Computed values

Within LAK on r2SCAN geometries, an O atom (bonded to 1 Ga and 2 Zn; 2.72 Å from the defect) at interstitial H (charge +1; as a hydroxyl; nearest metals Zn at 2.5 Å, Ga at 2.5 Å, Zn at 2.5 Å, Zn at 2.6 Å and Ga at 2.8 Å) in non-crystalline Ga-Zn oxide of metal composition Ga:Zn = 1:1 (remark: such values missed their lab check; a learned potential made the glass; includes a lasting rearrangement of the glass) is found to have a ¹⁷O QCC (C_Q) of 5.11 MHz.

Within LAK on r2SCAN geometries, an O atom (bonded to 1 Ga and 2 Zn; 3.54 Å from the defect) at an O vacancy (charge 0; the missing O was bonded to 2 Ga and 1 Zn; nearest metals Ga at 1.5 Å, Ga at 1.6 Å, Zn at 2.4 Å, Ga at 3.3 Å and Zn at 3.5 Å) in amorphous indium gallium zinc oxide with an atomic ratio of In:Ga:Zn = 1:3:6 (remark: such values missed their lab check; a learned potential made the glass) is found to have a ¹⁷O QCC (C_Q) of 4.13 MHz.

An O atom (bonded to 1 In, 1 Ga and 1 Zn; 3.93 Å from the defect) at interstitial H (charge -1; as H on metal; nearest metals Zn at 1.7 Å, In at 1.9 Å, Zn at 2.6 Å, In at 3.2 Å and In at 3.3 Å) in amorphous indium gallium zinc oxide with an atomic ratio of In:Ga:Zn = 5:1:3 was studied in LAK on r2SCAN geometries (remark: such values missed their lab check; a learned potential made the glass; usually not the lowest form at this charge; includes a lasting rearrangement of the glass), where its ¹⁷O QCC (C_Q) equals 4.07 MHz.

Within DFT (r2SCAN), an O atom (bonded to 4 In; to 3 In without the defect; 3.62 Å from the defect) at interstitial H (charge -1; as H on metal; nearest metals In at 1.7 Å, In at 2.5 Å, In at 3.1 Å, In at 3.3 Å and In at 3.4 Å) in non-crystalline In-Zn oxide of metal composition In:Zn = 5:1 (remark: such values missed their lab check; a learned potential made the glass; usually not the lowest form at this charge; includes a lasting rearrangement of the glass; the sign means little, as η is near 1) is found to have a ¹⁷O QCC (C_Q) of 3.72 MHz and a quadrupolar asymmetry parameter η_Q of 0.91.

Within LAK on r2SCAN geometries, an O atom (bonded to 2 In and 2 Ga; 3.67 Å from the defect) at an O vacancy (charge 0; the missing O was bonded to 2 In and 2 Ga; nearest metals Ga at 1.3 Å, In at 1.9 Å, In at 2.2 Å, Ga at 2.6 Å and Ga at 3.6 Å) in non-crystalline In-Ga oxide of metal composition In:Ga = 1:1 (remark: such values missed their lab check; a learned potential made the glass) is found to have a ¹⁷O QCC (C_Q) of -2.33 MHz.

An O atom (bonded to 2 In and 2 Ga; 2.76 Å from the defect) at an O vacancy holding one H (charge +1; as H on metal; the missing O was bonded to 1 In and 3 Ga; nearest metals Ga at 1.9 Å, Ga at 2.1 Å, Ga at 2.5 Å, In at 2.5 Å and Ga at 3.2 Å) in amorphous indium gallium zinc oxide with an atomic ratio of In:Ga:Zn = 1:4:1 was studied in LAK on r2SCAN geometries (remark: such values missed their lab check; a learned potential made the glass), where its ¹⁷O QCC (C_Q) equals 3.30 MHz.

Within DFT (r2SCAN), an O atom (bonded to 4 In; 3.00 Å from the defect) at an O vacancy (charge 0; the missing O was bonded to 2 In and 2 Zn; nearest metals In at 1.7 Å, In at 2.0 Å, Zn at 2.1 Å, Zn at 2.5 Å and In at 3.6 Å) in amorphous In-Zn oxide (In:Zn = 1:1) (remark: such values missed their lab check; a learned potential made the glass) is found to have a ¹⁷O QCC (C_Q) of -1.77 MHz and a quadrupolar asymmetry parameter η_Q of 0.32.

An O atom (bonded to 4 Zn; 3.73 Å from the defect) at interstitial H (charge +1; as a hydroxyl; nearest metals Zn at 2.4 Å, Zn at 2.4 Å, Zn at 2.5 Å, Zn at 2.5 Å and In at 3.0 Å) in non-crystalline In-Zn oxide of metal composition In:Zn = 1:3 was studied in HSE06 on r2SCAN geometries (remark: such values missed their lab check; a learned potential made the glass; includes a lasting rearrangement of the glass; the sign means little, as η is near 1), where its ¹⁷O QCC (C_Q) equals 2.62 MHz.

Within DFT (r2SCAN), an O atom (bonded to 3 In; 2.53 Å from the defect) at an O vacancy holding two H (charge 0; as two H on metals; the missing O was bonded to 2 In and 2 Ga; nearest metals Ga at 1.8 Å, In at 2.3 Å, Ga at 2.5 Å, In at 2.6 Å and Ga at 3.5 Å) in non-crystalline In-Ga oxide of metal composition In:Ga = 3:1 (remark: such values missed their lab check; a learned potential made the glass) is found to have a ¹⁷O QCC (C_Q) of 4.89 MHz and a quadrupolar asymmetry parameter η_Q of 0.50.

An O atom (bonded to 1 In and 3 Zn; 1.79 Å from the defect) at an O vacancy (charge +2; the missing O was bonded to 1 In and 3 Zn; nearest metals Zn at 1.6 Å, Zn at 2.2 Å, Zn at 2.2 Å, In at 3.2 Å and In at 3.3 Å) in non-crystalline In-Zn oxide of metal composition In:Zn = 1:2 was studied in DFT (r2SCAN) (remark: such values missed their lab check; a learned potential made the glass; includes a lasting rearrangement of the glass), where its ¹⁷O QCC (C_Q) equals -2.79 MHz and its quadrupolar asymmetry parameter η_Q equals 0.28.

An O atom (bonded to 4 Zn; 3.19 Å from the defect) at an O vacancy holding one H (charge +1; as H on metal; the missing O was bonded to 4 Zn; nearest metals Zn at 1.6 Å, Zn at 2.0 Å, Zn at 2.1 Å, Zn at 2.9 Å and Zn at 3.5 Å) in non-crystalline Ga-Zn oxide of metal composition Ga:Zn = 1:5 was studied in HSE06 on r2SCAN geometries (remark: such values missed their lab check; a learned potential made the glass), where its ¹⁷O QCC (C_Q) equals -1.91 MHz.

An O atom (bonded to 2 Ga and 2 Zn; 3.14 Å from the defect) at interstitial H (charge -1; as H on metal; nearest metals Zn at 1.6 Å, Zn at 1.7 Å, Zn at 2.8 Å, Ga at 3.0 Å and Zn at 3.1 Å) in non-crystalline Ga-Zn oxide of metal composition Ga:Zn = 2:1 was studied in HSE06 on r2SCAN geometries (remark: such values missed their lab check; a learned potential made the glass; usually not the lowest form at this charge), where its ¹⁷O QCC (C_Q) equals 2.77 MHz.

Within DFT (r2SCAN), an O atom (bonded to 4 Zn; 3.37 Å from the defect) at an O vacancy with one H 2.7 Å away (charge -1; as H on metal; the missing O was bonded to 1 In, 1 Ga and 1 Zn; the metals nearest to the vacant site are Zn at 1.8 Å, In at 1.8 Å, In at 2.8 Å, In at 2.9 Å and Ga at 3.1 Å) in amorphous indium gallium zinc oxide with an atomic ratio of In:Ga:Zn = 4:2:3 (remark: such values missed their lab check; a learned potential made the glass; metals trap two of the electrons, and in HSE06 such forms are almost never as stable as charge +1) is found to have a ¹⁷O QCC (C_Q) of -3.10 MHz and a quadrupolar asymmetry parameter η_Q of 0.48.

An O atom (bonded to 3 In and 1 Zn; 3.43 Å from the defect) at an O vacancy holding two H (charge 0; as two H on metals; the missing O was bonded to 4 In; nearest metals In at 2.1 Å, In at 2.3 Å, In at 2.4 Å, In at 2.8 Å and Zn at 3.7 Å) in non-crystalline In-Zn oxide of metal composition In:Zn = 2:1 was studied in DFT (r2SCAN) (remark: such values missed their lab check; a learned potential made the glass), where its ¹⁷O QCC (C_Q) equals 2.97 MHz and its quadrupolar asymmetry parameter η_Q equals 0.76.

An O atom (bonded to 3 Ga; 2.50 Å from the defect) at interstitial H (charge -1; as a hydroxyl; nearest metals Ga at 2.4 Å, Ga at 2.4 Å, Ga at 2.5 Å, Ga at 3.0 Å and Ga at 3.2 Å) in Ga₂O₃ in the amorphous phase was studied in DFT (r2SCAN) (remark: such values missed their lab check; a learned potential made the glass; metals trap two of the electrons), where its ¹⁷O QCC (C_Q) equals 4.03 MHz and its quadrupolar asymmetry parameter η_Q equals 0.15.

An O atom (of a hydroxyl; neighbours Zn at 2.20 Å (which has 4 O), In at 2.24 Å (6 O), In at 2.26 Å (5 O); H at 0.968 Å; 0.97 Å from the defect) at interstitial H (charge -1; as a hydroxyl; nearest metals In at 2.6 Å, Zn at 2.6 Å, In at 2.7 Å, Ga at 2.8 Å and Ga at 3.0 Å) in amorphous indium gallium zinc oxide with an atomic ratio of In:Ga:Zn = 3:2:1 was studied in HSE06 on r2SCAN geometries (remark: such values missed their lab check; a learned potential made the glass; it may ionize in a larger cell; metals trap two of the electrons, and in HSE06 such forms are almost never as stable as charge +1), where its ¹⁷O QCC (C_Q) equals -7.02 MHz and its quadrupolar asymmetry parameter η_Q equals 0.45.

An O atom (bonded to 2 In and 2 Zn; to 1 In and 3 Zn without the defect; 3.74 Å from the defect) at an O vacancy (charge +2; the missing O was bonded to 1 Ga and 3 Zn; nearest metals Zn at 2.3 Å, Zn at 2.4 Å, Zn at 2.6 Å, Ga at 3.0 Å and Zn at 3.4 Å) in amorphous indium gallium zinc oxide with an atomic ratio of In:Ga:Zn = 2:1:3 was studied in HSE06 on r2SCAN geometries (remark: such values missed their lab check; a learned potential made the glass), where its ¹⁷O QCC (C_Q) equals 2.38 MHz.

Within HSE06 on r2SCAN geometries, an O atom (bonded to 1 Ga and 2 Zn; 3.01 Å from the defect) at interstitial H (charge -1; as H on metal; nearest metals Ga at 1.6 Å, Zn at 2.0 Å, Ga at 3.1 Å, Zn at 3.1 Å and Zn at 3.2 Å) in non-crystalline Ga-Zn oxide of metal composition Ga:Zn = 5:1 (remark: such values missed their lab check; a learned potential made the glass; usually not the lowest form at this charge; includes a lasting rearrangement of the glass) is found to have a ¹⁷O QCC (C_Q) of 5.06 MHz.

An O atom (bonded to 2 In and 1 Ga at 1.93 to 2.16 Å) in non-crystalline In-Ga oxide of metal composition In:Ga = 1:2 (non-defective cell, melt-quench realization 6) was studied in LAK on r2SCAN geometries (remark: such values missed their lab check; a learned potential made the glass), where its ¹⁷O QCC (C_Q) equals 3.29 MHz.

An O atom (bonded to 3 In and 1 Ga at 1.90 to 2.65 Å) in non-crystalline In-Ga oxide of metal composition In:Ga = 2:1 (non-defective cell, melt-quench realization 8) was studied in r2SCAN with semicore states (remark: such values missed their lab check; a learned potential made the glass; the sign means little, as η is near 1), where its ¹⁷O QCC (C_Q) equals 2.44 MHz.

Within LAK on r2SCAN geometries, an O atom (bonded to 1 In and 2 Ga at 1.88 to 2.08 Å) in non-crystalline In-Ga oxide of metal composition In:Ga = 1:5 (non-defective cell, melt-quench realization 4) (remark: such values missed their lab check; a learned potential made the glass) is found to have a ¹⁷O QCC (C_Q) of 3.70 MHz.

Within DFT (r2SCAN), an O atom (bonded to 2 In and 1 Zn; to 2 In and 2 Zn without the defect; 1.57 Å from the defect) at interstitial H (charge -1; as a hydroxyl; nearest metals Zn at 2.6 Å, In at 2.6 Å, In at 2.9 Å, In at 2.9 Å and In at 3.0 Å) in amorphous indium gallium zinc oxide with an atomic ratio of In:Ga:Zn = 2:1:2 (remark: such values missed their lab check; a learned potential made the glass; it may ionize in a larger cell; metals trap two of the electrons, and in HSE06 such forms are almost never as stable as charge +1) is found to have a ¹⁷O QCC (C_Q) of 2.37 MHz and a quadrupolar asymmetry parameter η_Q of 0.44.

Within DFT (r2SCAN), an O atom (bonded to 3 In; 3.28 Å from the defect) at an O vacancy with one H 2.2 Å away (charge -1; as H on metal; the missing O was bonded to 1 In, 1 Ga and 1 Zn; the metals nearest to the vacant site are In at 1.6 Å, Ga at 1.7 Å, Zn at 2.5 Å, Zn at 2.7 Å and Ga at 3.7 Å) in amorphous InGaZnO4 (remark: such values missed their lab check; a learned potential made the glass; metals trap two of the electrons, and in HSE06 such forms are almost never as stable as charge +1) is found to have a ¹⁷O QCC (C_Q) of 5.53 MHz and a quadrupolar asymmetry parameter η_Q of 0.41.

An O atom (bonded to 2 Ga and 1 Zn; to 2 Ga and 2 Zn without the defect; 3.90 Å from the defect) at an O vacancy holding one H (charge -1; as H on metal; the missing O was bonded to 1 Ga and 3 Zn; nearest metals Zn at 1.3 Å, Ga at 1.7 Å, Zn at 2.0 Å, Zn at 2.1 Å and Zn at 3.2 Å) in non-crystalline Ga-Zn oxide of metal composition Ga:Zn = 1:2 was studied in LAK on r2SCAN geometries (remark: such values missed their lab check; a learned potential made the glass; it may ionize in a larger cell; metals trap two of the electrons, and in HSE06 such forms are almost never as stable as charge +1), where its ¹⁷O QCC (C_Q) equals 4.42 MHz.

An O atom (bonded to 2 In, 1 Ga and 1 Zn; 3.32 Å from the defect) at an O vacancy (charge +2; the missing O was bonded to 1 In, 2 Ga and 1 Zn; nearest metals In at 2.0 Å, Ga at 2.0 Å, Zn at 2.2 Å, Ga at 2.4 Å and Ga at 3.4 Å) in amorphous indium gallium zinc oxide with an atomic ratio of In:Ga:Zn = 2:3:1 was studied in HSE06 on r2SCAN geometries (remark: such values missed their lab check; a learned potential made the glass; includes a lasting rearrangement of the glass; the sign means little, as η is near 1), where its ¹⁷O QCC (C_Q) equals -2.21 MHz.

An O atom (neighbours Ga at 1.84 Å (which has 4 O), Zn at 1.95 Å (4 O), In at 2.04 Å (5 O); 2.58 Å from the defect) at interstitial H (charge -1; as H on metal; nearest metals Zn at 1.7 Å, Ga at 1.7 Å, Zn at 2.6 Å, Ga at 3.2 Å and In at 3.3 Å) in amorphous In-Ga-Zn oxide (In:Ga:Zn = 1:1:2) was studied in DFT (r2SCAN) (remark: such values missed their lab check; a learned potential made the glass; usually not the lowest form at this charge; includes a lasting rearrangement of the glass), where its ¹⁷O QCC (C_Q) equals 4.25 MHz and its quadrupolar asymmetry parameter η_Q equals 0.47.